With DFT (r2SCAN), we obtain for Pd8InGe2 [C2/m] an imaginary dielectric function ε_2 (interband only) at 3 eV of 10 and an imaginary dielectric function ε_2 (interband only) at 5 eV of 6.0.
With r2SCAN+rVV10, we obtain for AuI [Cmme] an in-plane m_e* of 0.58 mₑ, a DOS effective mass m_d* of the conduction band of 1.3 mₑ, an effective density of states in the conduction band at 300 K of 3.8e+19 cm^-3, an energy separation to the next conduction band of 0.00 eV, a hole effective mass of 0.42 mₑ and a m_h* (∥ layers) of 0.35 mₑ.
Calculations on V3W5 [Im-3m] with DFT (r2SCAN) yield a stiffness coefficient c11 of 452 GPa, a stiffness coefficient c12 of 190 GPa and a stiffness coefficient c44 of 83.6 GPa.
With r2SCAN+U, we obtain for Fe2O(BO3) [Pc] a mean Fe Bader volume of 8.6 Å³, a mean B Bader volume of 1.6 Å³ and a mean O Bader volume of 12.7 Å³.
Calculations on Rh2Sn5 [C2/c] with DFT (r2SCAN) yield a PDOS(E_F) of rhodium 4d orbitals per eV per atom of Rh of 0.36, a PDOS(E_F) of tin 5s orbitals per eV per atom of Sn of 0.072 and a PDOS(E_F) of tin 5p orbitals per eV per atom of Sn of 0.33.
With r2SCAN+U, we obtain for NiSbO2 [C2221] a DOS effective mass m_d* of the conduction band of 0.35 mₑ, an effective density of states in the conduction band at 300 K of 5.2e+18 cm^-3, an E(next same-spin CB) − E(lowest CB) of 1.50 eV, a hole effective mass of 1.0 mₑ, a density of states effective mass of holes of 3.4 mₑ and a valence band effective density of states N_v at 300 K of 1.6e+20 cm^-3.
With r2SCAN+U, we obtain for AgNi(O2)2 [P-1] a formation energy from the elements of -0.35 eV/atom.
Calculations on Li4TlBr5 [P3m1] with r2SCAN+rVV10 shifted to the HSE06 gap yield an ordinary refractive index at 589 nm of 1.82 and a RI at 589 nm (along c) of 1.86.